compound, space group, theory, result
TlScHfS₄, #36, r²SCAN+rVV10, ρ 5.98 g/cm3; cohesive energy Ec 5.28 eV atom⁻¹
Y₃Al(110), #221, DFT-r2SCAN, surface formation energy 1.08 J/m^2